layered LiRhO2 [R-3m]
functional: r²SCAN
magnetic moment: 0.00 μB/atom

half-Heusler LiMgP [F-43m]
functional: r2SCAN+rVV10
magnetic moment: 0.00 μB/atom

InSiTe<sub>3</sub> [P-31m]
functional: rev-vdW-DF2
magnetic moment: 0.00 μB/atom

HfNb2C3 [P-3m1]
functional: r²SCAN
magnetic moment: 0.00 μB/atom

CaZrSb [P4/nmm]
functional: r²SCAN
magnetic moment: 0.00 μB/atom

AlTiN<sub>2</sub> [P4/mmm]
functional: r²SCAN
magnetic moment: 0.00 μB/atom

Hf<sub>2</sub>CoCuSn<sub>2</sub> [P3m1]
functional: r²SCAN
magnetic moment: 0.00 μB/atom

LiVSi2O6 [C2/c]
functional: r2SCAN+U+rVV10
magnetic moment: 0.00 μB/atom

YFe<sub>8</sub>Ga<sub>4</sub> [I4/mmm]
functional: r²SCAN
magnetic moment: 1.50 μB/atom

Zr<sub>2</sub>Mn<sub>3</sub>Ni [P6<sub>3</sub>/mmc]
functional: r²SCAN
magnetic moment: 1.30 μB/atom

Hf<sub>3</sub>SiO<sub>8</sub> [I-42m]
functional: r²SCAN
magnetic moment: 0.00 μB/atom

NaTlS<sub>3</sub> [Cm]
functional: r2SCAN+rVV10
magnetic moment: 0.00 μB/atom